When triclinic K4CoP2S8 (P-1, #2) is calculated with r2SCAN+rVV10 shifted to the HSE06 gap, the refractive index at long wavelengths is 1.97, the electronic permittivity is 3.88, the refractive index at 589 nm is 2.02, the birefringence at long wavelengths is 0.165, the birefringence at 589 nm is 0.187 and the Abbe number is 24.